Formula & Space group & System & Method & Remark & Result \\
\hline
InP (indium phosphide) & #216 & As substituting for P at the P core of a 90° Shockley partial, Burgers vector 1/6⟨112⟩, line along ⟨110⟩, glide plane (111), core structure: glide set, with the double-period reconstruction, one defect per 16.7 Å of line & HSE06 on r²SCAN geometries & not checked against measurements & most stable charge state (at the core, Fermi level at mid-gap) 0.00 e; most stable charge state (in the bulk, Fermi level at mid-gap) 0.00 e \\
Ge & #227 & Ti_Ge at the 90° Shockley partial, Burgers vector 1/6⟨112⟩, line along ⟨110⟩, glide plane (111), core structure: glide set, with the double-period reconstruction, one defect per 16.1 Å of line & HSE06 on r²SCAN geometries & not checked against measurements; an electronic state is unsure & most stable charge state (at the core, Fermi level at mid-gap) -1 e; most stable charge state (in the bulk, Fermi level at mid-gap) -1 e; transition level above the bulk valence band (0/-1, at the core) 0.17 eV; transition level above the bulk valence band (0/-1, in the bulk) 0.38 eV \\
SiC & #216 & In substituting for Si at the Si core of a 90° Shockley partial, Burgers vector 1/6⟨112⟩, line along ⟨110⟩, glide plane (111), core structure: glide set, with the double-period reconstruction, one defect per 12.3 Å of line & HSE06 on r²SCAN geometries & not checked against measurements & most stable charge state (at the core, Fermi level at mid-gap) 1 e; most stable charge state (in the bulk, Fermi level at mid-gap) -1 e; transition level above the bulk valence band (+1/-1, at the core) 1.16 eV; transition level above the bulk valence band (+1/0, in the bulk) 0.03 eV; transition level above the bulk valence band (0/-1, in the bulk) 0.47 eV \\
interstitial Na in amorphous GeSe & - & E_F − E_VBM = E_g/2 & HSE06 on r²SCAN geometries & not checked against measurements; a learned potential made the glass & most stable charge state 1 e \\
interstitial Co in amorphous Si4O5N2 & - & E_F − E_VBM = E_g/2 & HSE06 on r²SCAN geometries & not checked against measurements; a learned potential made the glass & most stable charge state 1 e \\
BAs & #216 & N substituting for As at the As core of a 90° Shockley partial, Burgers vector 1/6⟨112⟩, line along ⟨110⟩, glide plane (111), core structure: glide set, with the double-period reconstruction, one defect per 13.5 Å of line & HSE06 on r²SCAN geometries & not checked against measurements & most stable charge state (at the core, Fermi level 46% of the way up the gap) -2 e; most stable charge state (in the bulk, Fermi level 46% of the way up the gap) 0.00 e \\
interstitial Hf in amorphous Si3N4 & - & E_F − E_VBM = E_g/2 & r²SCAN+rVV10 on r²SCAN geometries & not checked against measurements; a learned potential made the glass; no lower charge was tried; the guest binds to a flaw of the glass in some cells & most stable charge state 0.00 e \\
excess Ca atom dissolved in P-doped SiO2 glass with P:Si of 1:8 & - & E_F − E_VBM = E_g/2 & HSE06 on r²SCAN geometries & not checked against measurements; the glass is a bond-switching model; no lower charge was tried & most stable charge state 2 e \\
interstitial Be in amorphous Si3N4 & - & E_F − E_VBM = E_g/2 & HSE06 on r²SCAN geometries & not checked against measurements; a learned potential made the glass; no lower charge was tried; the guest binds to a flaw of the glass in some cells & most stable charge state 0.00 e \\